Calculated properties

HSE06 run on WVO₄ in Pbcn, no. 60 finished: max. atomic moment = 1.99 μ_B, saturation magnetic polarisation J_s = 0.00 T, magnetic energy difference ΔE = E_other − E_FM (lowest-energy other order) = -117 meV per magnetic atom
HSE06 run on NaCl-type CaSe finished: theoretical E_gap = 3.0 eV; vs observed: band gap 3.85 eV (NaCl structure, 2 K, indirect, X-Gamma)
r²SCAN+DMFT at 300 K with a fixed double counting, paramagnetic run on tetragonal Fe₂B in I4/mcm, no. 140, double counting: fixed, bands: r2scan, kelvin: 300 finished: DMFT spectral gap in the paramagnetic state = 0.0 eV, largest PM-state long-lived site magnetic moment along one axis calculated with DMFT = 0.72 μ_B, max. local √⟨m_z²⟩ (DMFT) = 1.95 μ_B; vs observed: band gap 0 eV (a metal, no gap)
r²SCAN+DMFT at 600 K run on VCrMgO₄ in Imma, no. 74, double counting: following, kelvin: 600 finished: magnetic-ion PDOS normalized to the total DOS at the poorer DMFT gap edge (0 when the gap is absent or determined by a wide band) = 80 %
the RPA on the bulk modulus (on r²SCAN's orbitals) run on Nb3Mo2 in I4/mmm finished: B_RPA = 212 GPa
PBEsol+DMFT at 600 K with a fixed double counting, paramagnetic run on D03 GaFe₃, double counting: fixed, bands: pbesol, kelvin: 600 finished: DMFT spectral gap in the paramagnetic state = 0.0 eV, largest PM-state long-lived site magnetic moment along one axis calculated with DMFT = 2.26 μ_B, max. local √⟨m_z²⟩ (DMFT) = 2.57 μ_B
r²SCAN+rVV10 run on Ag2BeSnTe4 in I-4 finished: magnetization M = 0.0 μB/atom
r²SCAN+rVV10 run on SrLa2Te4 in I-42d finished: density = 6.29 g/cc, formation energy with respect to competing phases = -1 meV atom⁻¹, atomization energy per atom = 4.85 eV per atom
r²SCAN+DMFT at 600 K, paramagnetic run on BaCuB2O5 in C2 finished: max. local √⟨m_z²⟩ (DMFT) = 0.95 μ_B, largest PM-state long-lived site magnetic moment along one axis calculated with DMFT = 0.88 μ_B, paramagnetic DFT+DMFT gap = 4.08 eV
r²SCAN+rVV10 run on Bi₃Te₄ in R3̄m, no. 166 finished: density = 7.83 g/cc, formation energy with respect to competing phases = 68 meV atom⁻¹, atomization energy per atom = 2.71 eV per atom, density of states at the Fermi energy = 0.47 per eV per atom
r2SCAN run on MgHfO3 in R-3 finished: compression modulus = 161 GPa
r2SCAN run on EuIrIn2 in Cmcm finished: density = 10.36 g/cc, formation energy with respect to competing phases = -29 meV atom⁻¹, atomization energy per atom = 4.12 eV per atom, density of states at the Fermi energy = 0.74 per eV per atom
r²SCAN+rVV10 run on Ca₄N₂S in Cmcm, no. 63 finished: magnetization M = 0.0 μB/atom
PBEsol+DMFT at 600 K with a fixed double counting, paramagnetic run on Cu₃Ni₆Co₂ in R3̄m, no. 166 finished: DMFT spectral gap in the paramagnetic state = 0.0 eV, DMFT mass enhancement 1/Z = 2.14, γ_DMFT per f.u. = 107.2 mJ/(mol K²), max. local √⟨m_z²⟩ (DMFT) = 1.69 μ_B, largest PM-state long-lived site magnetic moment along one axis calculated with DMFT = 1.01 μ_B
r2SCAN run on PtCrO4 in I41md finished: compression modulus = 253 GPa
r²SCAN+U run on Mn2GeO4 in Pbam finished: volume per atom = 10 Å^3/atom
r2SCAN run on L12 Ni₃Ge in Pm3̄m, no. 221 finished: r2SCAN full-QHA average linear CTE at 300 K = 13.2 ×10⁻⁶ K⁻¹, proportion of the positive part of the thermal expansion coefficient α at 300 K cancelled by phonons with Grüneisen parameter γ < 0, from the r2SCAN functional = 0.00 %
r2SCAN run on Sr₅B₄SeO₁₄ in P4/mnc, no. 128 finished: enthalpy of formation = -2.7 eV per atom
r²SCAN+rVV10 run on Ag₂BaRbTe₄ in I4mm, no. 107 finished: modulus of rigidity (G) = 16 GPa, Young's modulus of elasticity = 41 GPa
r2SCAN run on Mn₄EuNdGe₄ in P4/mmm, no. 123 (remark: 4f moments left out; the magnetic order is undecided) finished: magnetization M = 0.7 μB/atom
r2SCAN run on CaTeF₆ in Fm3̄m, no. 225 finished: theoretical E_gap = 4.9 eV
r2SCAN run on MnCaSe₂ in P3m1, no. 156 finished: modulus of rigidity (G) = 16 GPa, Young's modulus of elasticity = 44 GPa
r2SCAN run on Sr2CaF6 in Immm finished: enthalpy of formation = -4.2 eV per atom
r2SCAN run on Fe3In3Sn4 in Im-3m finished: max. atomic moment = 2.49 μ_B, saturation magnetic polarisation J_s = 0.00 T, absolute DOS spin polarization at E_F = 0.00 %, magnetic energy difference ΔE = E_other − E_FM (lowest-energy other order) = -133 meV per magnetic atom